[DFT-PBEsol] intermetallic Ni2Cu3Al2 (R3m), under biaxial strain of -3% in the (0001) plane, other dimensions fixed (remark: doubtful): average in-plane stress (tensile positive) = -12.77 GPa
[DFT-PBEsol] AuSn2Sb2 (Aea2), +2% biaxial strain in the (001) plane: average in-plane stress (tensile positive) = 1.574 GPa
[DFT-PBE] tantalum tetratelluride (P4/mcc), (001)-plane biaxial strain: -2.4%: average in-plane stress (tensile positive) = -2.460 GPa
[DFT-PBE] indium scandium oxide (In3ScO6) (R3), (0001)-plane biaxial strain: -2%: average in-plane stress (tensile positive) = -6.204 GPa
[DFT-PBEsol] barium strontium hafnium oxide (BaSrHf2O6) (P4/mmm), (001)-plane biaxial strain: +3%: average in-plane stress (tensile positive) = 10.31 GPa
[DFT-PBE] Sn3GeSi (R3m), (0001)-plane biaxial strain: -2%: average in-plane stress (tensile positive) = -2.189 GPa
[DFT (r2SCAN)] Ge4ScBi3Te10 (Pm), (001)-plane biaxial strain: +0.75%: average in-plane stress (tensile positive) = 0.684 GPa
[DFT (r2SCAN)] Co7Ti4Ge3Si3 (R3m), (0001)-plane biaxial strain: -3%: average in-plane stress (tensile positive) = -14.64 GPa
[r2SCAN+rVV10] AlB3N4 (C2/m), -1% biaxial strain in the (001) plane: average in-plane stress (tensile positive) = -6.997 GPa
[DFT-PBE] willemite-II Si3N4 (I-43d), +1% biaxial strain in the (111) plane, other dimensions held: average in-plane stress (tensile positive) = 6.184 GPa
[DFT-PBEsol] Ba2ZrTiO6 (Amm2), +3% biaxial strain in the (001) plane: average in-plane stress (tensile positive) = 8.301 GPa
[PBE+D3(BJ)] Ga6TeS2Se3 (P321), (0001)-plane biaxial strain: -3.6%: average in-plane stress (tensile positive) = -4.651 GPa